Computed values

## NbRuO$_4$ in Cmmm
r²SCAN results
remark: doubtful: the cells may be in different spin or electronic states, so their differences needn't come from the stated change
softest optical mode frequency at q = 0 (negative if unstable): -177.8 cm^-1

## BaAg$_2$SnS$_2$Se$_2$ in C2, (001) plane strained biaxially by +2%, remaining dimensions unchanged
r²SCAN results
softest optical mode frequency at q = 0 (negative if unstable): 35.40 cm^-1

## MgCd$_2$S$_2$Te in P3m1, at 3 GPa
GGA-PBEsol results
softest optical mode frequency at q = 0 (negative if unstable): 23.77 cm^-1

## Sc$_3$Ti$_3$Ru$_2$Al$_4$ in I4/mmm, +2.25% shear deformation between [100] and [001]
GGA-PBEsol results
softest optical mode frequency at q = 0 (negative if unstable): 125.3 cm^-1